Computed values

Q: What does ωB97X-D3(BJ) give for the product complex for the gas-phase ligand-exchange reaction ZrF4 + GeH4 → ZrHF3 + GeH3F (singlet spin state)?
A: The r(Ge–F) for the bond made in the reaction is 1.81 Å and the Mayer bond order of the Ge–F bond formed in the reaction is 0.69.

Task: estimate the ωB97X-D3(BJ) result for the transition state of the gas-phase ligand exchange SiF4 + GeH4 → SiHF3 + GeH3F (singlet path).
Answer: d(Ge–F) of the forming bond 2.06 Å and Mayer bond order of the forming Ge-F bond 0.34